Computed values

[PBEsol + Boltzmann transport] C49 ZrSi2(001) with a flat, clean surface, single primitive cell in the surface plane, no lateral supercell (remark: the same calculation in r2SCAN missed its lab check on pure metals): diffusivity of surface scattering, 1 - p (0 if perfectly specular) = 0.278, surface-scattering contribution to the resistivity–thickness product per surface, thick-film limit, averaged over current directions = 17.79 μΩ cm nm, Δρ·d per surface, thick-film limit, I ∥ [100] = 23.19 μΩ cm nm, Δρ·d per surface, thick-film limit, I ∥ [010] = 12.42 μΩ cm nm, diffuse scattering fraction 1 - p before relaxation (0 for specular scattering) = 0.270, excess resistivity × film thickness per surface, thick-film limit, assuming completely diffuse surface scattering = 64.01 μΩ cm nm
[ωB97M-V//ωB97X-D3(BJ)] gas-phase dissociation Nb(OEt)3 → Nb(OEt)2 + OEt (remark: not checked against measurements; a structure keeps a stray imaginary mode): dissociation energy at 0 K = 4.19 eV
[ωB97X-D3(BJ)] transition state of the gas-phase reaction MoH2Cp2 + SiH3OH → MoH(OSiH3)Cp2 + H2, singlet path; second reactant: a molecular model of a lone silanol, in its smallest model; surface modeled: silica: breaking Mo–H bond length = 2.30 Å, Mo-H Mayer bond order (breaking bond) = 0.25, breaking H–O bond length = 1.68 Å, H-O Mayer bond order (breaking bond) = 0.05, Mo···O separation in the nascent bond = 2.72 Å, MBO of the forming Mo–O bond = 0.22
[r2SCAN-D4//ωB97X-D3(BJ)] gaseous HfF4(SMe2), name: (dimethyl sulfide)tetrafluorohafnium (remark: not checked against measurements): ionisation energy (vertical) = 9.95 eV, IE_ad (cation made up of loosely associated fragments) = 8.89 eV, adiabatic electron affinity (AEA) with the anion as a loose complex of fragments = 0.82 eV, E(neutral) − E(anion) at the optimised anion geometry (weakly bound fragments) = 4.31 eV
[rev-vdW-DF2] an adlayer of HCOO on Mo(110), 1.12 nm² cell: work function at a coverage of 7.1 per nm² = 3.35 eV, mean net charge per adsorbate from Bader analysis, coverage 7.1 per nm² = -0.66 e, work function at a coverage of 8.0 per nm² = 4.12 eV, mean net charge per adsorbate from Bader analysis, coverage 8.0 per nm² = -0.66 e, work function at a coverage of 10.7 per nm² = 5.68 eV, mean net charge per adsorbate from Bader analysis, coverage 10.7 per nm² = -0.70 e
[r²SCAN] 3C-SiC (F-43m), Fe on Si's site (remark: this charge state isn't settled): Bader charge of the Fe atom in charge state +1 = 1.05 e, Bader charge of the Fe atom in charge state 0 = 0.99 e
[one-shot HSE06 on r2SCAN+rVV10 orbitals and geometries] free-standing (001) slab of polar orthorhombic (Pca21) ZrO2 with 6 cation layers, slab at -1.5% equibiaxial strain, polar axis along [001], coverage of 1 OH⁻ (positive face) and 1 H⁺ (negative face) per 26 Å² (remark: not checked against measurements; rough, as the bare film leaves this phase): energy of reaction of the pristine film with H2O, per charge pair formed on its faces (negative if exothermic) = -0.721 eV
[GGA-PBEsol] TaSi2 (P6222), Ti on Ta's site (remark: not checked against measurements): formation energy above that of the most favorable Ti site, at the Ta-rich extreme where the formation energy of a native defect falls to zero = 0.67 eV, formation energy above that of the most favorable Ti site, at the Si-rich extreme where the formation energy of a native defect falls to zero = 0.00 eV, formation energy relative to the most stable Ti site, at the midpoint of the chemical potential range = 0.00 eV
[HSE06 ΔSCF on r2SCAN+rVV10 geometries] low-cristobalite SiO2 (101) facet terminated by single silanols at 4.9/nm², C atom (in C8H23HfN4; bonded to 3 H and N; C-N 1.47 Å; one of 2 alike) of the adsorbed product of the step O-Hf(NEtMe)3* + Me2NNH2 → O-Hf(NEtMe)2(NHNMe2)* + HNEtMe (earlier: Hf(NEtMe)4 binds at O-H and loses NEtMe as HNEtMe), adsorbed at a surface density of 0.61 × 10¹⁴ per cm² (remark: not checked against measurements; the product may have lower forms): core-level C 1s binding-energy shift (relative to C bonded to 3 H and N in gaseous Me2NNH2) = -0.04 eV
[ωB97M-V//ωB97X-D3(BJ)] dissociative attachment process e + CoBr2 → Br⁻ + CoBr in the gas phase (remark: not checked against measurements): thermodynamic threshold energy at 0 K = 0.21 eV
[LAK ΔSCF on r2SCAN geometries] m-phase HfO2(010) film between TiN(001) contacts with 3.7 added oxygen atoms per square nanometer, Hf atom (bonded to 6 O at 1.98 to 2.29 Å; bonded to the added O; 3.0 Å into the monoclinic HfO2(010) from the electrode's outer plane) at interstitial O (2.0 Å into the monoclinic HfO2(010) from the electrode's outer plane) in a stack (remark: atoms' shifts narrowly missed their lab check; one small model of the interface; includes a wider rearrangement of the stack; a final state screened by an electron from the metal, up to 1 eV under the poorly screened one; the shift's zero is unsure by a few tenths of an eV; the frozen core made Hf's shifts 21% too large in test molecules): hafnium 4f core-electron binding energy relative to its average between 3 and 5.5 Å from the metal in defect-free monoclinic HfO2(010) = -0.36 eV
[rev-vdW-DF2] substitutional W at the Mo site 5.0 Å below the Si-terminated (112) surface of tetragonal MoSi2: h_W above the clean-surface top atomic plane = -5.04 Å, displacement Δr of W from its nominal lattice site = 0.00 Å, shortest d(W–Si) = 2.57 Å, partial charge on W from Bader analysis = 0.05 e, maximum host-atom displacement = 0.06 Å
[ωB97M-V without VV10//ωB97X-D3(BJ)] gaseous ZnCl(hmds), name: (bis(trimethylsilyl)amido)chlorozinc: permanent electric dipole moment = 2.19 D
[LAK on r2SCAN geometries] amorphous multicomponent oxide with In, Ga and Zn cations in a mole ratio of 4:2:3, O atom (bonded to 2 In and 1 Ga; 2.39 Å from the defect) at interstitial H (charge -1; as H on metal; nearest metals Ga at 1.8 Å, In at 1.8 Å, Zn at 2.5 Å, In at 2.8 Å and Ga at 2.8 Å) (remark: such values missed their lab check; a learned potential made the glass; usually not the lowest form at this charge; the sign means little, as η is near 1): ¹⁷O quadrupole coupling C_Q (eQV_zz/h) = 4.72 MHz
[transition-state theory on r2SCAN-D4//PBE0-D3(BJ)] gas-phase reaction SbH2(nPr) → SbH + C3H8 (remark: not checked against measurements; the products need a change of spin): decadic logarithm of k∞ in s⁻¹ at a temperature of 200 °C = -5.5, decadic logarithm of k∞ in s⁻¹ at a temperature of 300 °C = -2.2, decadic logarithm of k∞ in s⁻¹ at a temperature of 400 °C = 0.2
[RPBE on rescaled rev-vdW-DF2 geometries] S_Ni defect 0.5 Å beneath the Ni/Si-terminated (111) surface of NiSi, c > a > b cell setting, S does not stay on the site when relaxed (remark: the same calculation in rev-vdW-DF2 missed its lab check on pure metals; metastable, as the impurity lies lower away from the site): energy of substituting sulfur from gaseous H2S less H2 for nickel, with the removed atom going to ferromagnetic solid nickel = 0.51 eV, segregation energy E_seg with respect to the same type of site at a depth of 4.0 Å (negative if this site is favoured) = -2.85 eV
[RPBE on rescaled r2SCAN geometries] tungsten carbide (No. 187), free-standing [10-10] nanowire (d = 0.65 nm), 16 atoms per unit cell, composition W8C8 (remark: functionals differ widely on its moments): largest local magnetic moment on any atom = 0.07 μ_B, minimum local magnetic moment (negative if antiparallel to the largest) = -0.07 μ_B, sum of local magnetic moments per 16-atom cell = 0.00 μ_B
[ωB97X-D3(BJ)] gaseous MoF3⁻, quintet, anion of: molybdenum trifluoride (remark: a ground state's spin is unsure): Mo Hirshfeld charge = 0.30 e, per-atom F Hirshfeld charge = -0.43 e, net Hirshfeld spin population at the Mo site = 3.67, Hirshfeld spin population per F atom = 0.12
[GGA-PBEsol] zinc-blende ZnS, complex formed by the sulfur vacancy and an oxygen atom occupying a sulfur lattice site, in the lowest-energy configuration along its migration path (remark: a rival form or path lies close; not checked against measurements): lowest principal elastic dipole moment at charge 0 (positive sign: defect expands the lattice) = -21.2 eV, intermediate principal elastic dipole component, charge 0 (sign convention: positive = expansive) = -21.0 eV, largest principal value of the elastic dipole tensor in charge state 0 (positive for lattice expansion) = -12.8 eV
[ωB97M-V/SMD//B3LYP-D4 with no outer waters] the aqueous equilibrium [La(H2O)9]³⁺ + H3SiO4⁻ ⇌ [La(H3SiO4)(H2O)7]²⁺ + 2 H2O, ligand, in any protonation state: silicate (remark: this method missed its lab check; the method's mean absolute error on like measurements is 8.1 log units): binding constant expressed as log10 K at 25 °C = 8.6, standard Gibbs free energy of reaction at 25 °C = -49.3 kJ mol⁻¹
[ωB97M-V/SMD//B3LYP-D4] IM2 (aqueous Si–Ge cleavage by HF2⁻, SiH(GeH3)2-GeH3 cluster model of SiGe), 3 further explicit waters, etchant at 1 mol/L, associative path; at this point: with the bond broken and a new group on the center: IAO charge on the central Si atom = 0.80 e, q_IAO(leaving Ge) = -0.39 e, Wiberg bond order of the new Si–F bond = 0.57
[ωB97M-V//ωB97X-D3(BJ)] gaseous Ti(C5Me5)(OMe)3, name: trimethoxo(pentamethylcyclopentadienyl)titanium: contribution of titanium 3d atomic orbitals to the molecular orbital holding the excess electron in the relaxed anion = 80 %, contribution of carbon 2p atomic orbitals to the molecular orbital holding the excess electron in the relaxed anion = 7 %, contribution of oxygen 2p atomic orbitals to the molecular orbital holding the excess electron in the relaxed anion = 5 %, proportion of the added electron's orbital lying outside the occupied shells of the free atoms at the optimized anion geometry = 5 %, excess-electron orbital RMS radius (optimised anion) = 1.3 Å
[r²SCAN] amorphous multicomponent oxide with In, Ga and Zn cations in a mole ratio of 2:1:2, O atom (bonded to 2 In and 1 Zn; to 2 In, 1 Ga and 1 Zn without the defect; 3.72 Å from the defect) at interstitial H (charge -1; as a hydroxyl; nearest metals In at 2.6 Å, In at 2.6 Å, Zn at 2.7 Å, Zn at 2.8 Å and Zn at 3.0 Å) (remark: such values missed their lab check; a learned potential made the glass; it may ionize in a larger cell; metals trap two of the electrons, and in HSE06 such forms are almost never as stable as charge +1; includes a lasting rearrangement of the glass): ¹⁷O quadrupole coupling C_Q (eQV_zz/h) = 4.79 MHz, asymmetry η_Q of the quadrupole coupling tensor = 0.14
[DD-PBE0 on HSE06 geometries] monoclinic HfO2 (P21/c), Si on Hf's site, charge +1, spin 1/2, about C1 symmetry, nucleus: O with 1 Si at 1.79 Å and 2 Hf at 2.39 to 2.51 Å, 2.19 Å from the atom with the most spin: ¹⁷O A_iso = -57.4 MHz, anisotropic part b of the ¹⁷O hyperfine interaction (A∥ = a_iso + 2b) = -72.6 MHz, quadrupolar coupling constant χ of oxygen-17 = 7.37 MHz, Voronoi atomic spin population ρ = 0.448 electrons
[HSE] substitutional Al on an In site with added H near the amorphous Al2O3/amorphous In3GaZn2O8 interface, within non-crystalline In3GaZn2O8, 2.3 Å from interface no. 1 (remark: one site in one model; not checked against measurements): passivation energy with respect to molecular H2 for E_F at midgap of amorphous In3GaZn2O8 (exothermic < 0) = -2.63 eV
[ωB97M-V//ωB97X-D3(BJ)] the gas-phase dissociation Te(SMe)2⁺ → Te(SMe)⁺ + SMe (remark: not checked against measurements; a ground state's spin is unsure): dissociation energy at 0 K = 2.40 eV
[HSE] β-silicon nitride, complex formed by a carbon atom occupying a silicon lattice site and a boron atom occupying a silicon lattice site, charge 0, spin 1/2, about C1 symmetry, nucleus: N with 3 Si at 1.75 to 1.76 Å, 2.78 Å from the atom with the most spin: spin-up minus spin-down p occupation in the atom's PAW sphere = 0.049 electrons
[r2SCAN ΔSCF on r2SCAN+rVV10 geometries] amorphous Al2O3 bearing 7.2 OH groups per square nanometer, surface Al atom (bonded to 5 O; 1.9 Å below the adsorbate-free surface's top heavy atom) beside intact adsorbed AlMe2(OiPr), adsorbed at a surface density of 0.90 × 10¹⁴ per cm² (remark: its lab check passed, but had no case like this; one small patch, and a learned potential made the glass; the surface is metastable, as it has a lower form; its calibration, in a metal, may not carry over; a bond of the surface opens): aluminum 2p3/2 ionisation energy referred to the adsorbate-free surface's vacuum level after calibration against a single measured line = 79.85 eV
[scalar-relativistic PBE0] Na + P system (two neutral atoms in free space), ΔE = E_pair − ΣE_atom, lowest electronic state identified (remark: not checked against measurements): V(r = 1.4 Å) = 10.20 eV, V(r = 1.5 Å) = 7.538 eV, V(r = 1.6 Å) = 5.477 eV, V(r = 1.8 Å) = 2.272 eV, V(r = 2 Å) = 0.463 eV, V(r = 2.2 Å) = -0.676 eV
[r²SCAN] amorphous multicomponent oxide with In, Ga and Zn cations in a mole ratio of 2:1:1, O atom (bonded to 2 In, 1 Ga and 1 Zn; 2.93 Å from the defect) at an O vacancy holding two H (charge +2; as one H on metal and a hydroxyl; the missing O was bonded to 4 In; nearest metals In at 2.0 Å, In at 2.3 Å, In at 2.4 Å, In at 2.7 Å and In at 3.6 Å) (remark: not checked against measurements; a learned potential made the glass; without the cell's charged background, about 0.2 eV higher per unit of positive charge; with the core hole its sign may differ): initial-state O 1s core-level binding energy shift relative to the O average in the defect-free film = 0.36 eV, initial-state contribution to the O 1s binding energy shift, referenced to the same atom with no defect present = 0.13 eV
[scalar-relativistic r2SCAN] an isolated pair of neutral Na and Tc atoms, lowest electronic state found: energy of the highest occupied orbital at an internuclear distance of 1.8 Å = -3.93 eV, energy of the highest occupied orbital at an internuclear distance of 2 Å = -3.75 eV, energy of the highest occupied orbital at an internuclear distance of 2.2 Å = -3.41 eV, energy of the highest occupied orbital at an internuclear distance of 2.4 Å = -3.12 eV
[r2SCAN with semicore states] low-density amorphous InGaZnO4 (5.53 g/cm³), O atom (bonded to 2 In and 2 Zn at 1.95 to 2.21 Å), pristine, quenched model 6 (remark: such values missed their lab check; a learned potential made the glass): ¹⁷O quadrupole coupling C_Q (eQV_zz/h) = 1.73 MHz